SiC (space group P6$_{3}$mc, hexagonal), Ni on Si's site at the Si core of the Frank partial of vacancy type, 4H, 1/4[0001] Burgers vector, ⟨11-20⟩ line, (0001) fault, lowest core configuration found, one defect per 12.3 Å of dislocation line; HSE06 on r2SCAN geometries (remark: the same calculation in r2SCAN missed its lab check in Si; the clean core has a lower form, which was corrected for); dislocation binding energy of the defect with charge -1, positive if attractive 2.35 eV; dislocation binding energy of the defect with charge +1, positive if attractive 3.02 eV; dislocation binding energy of the defect with charge 0, positive if attractive 2.64 eV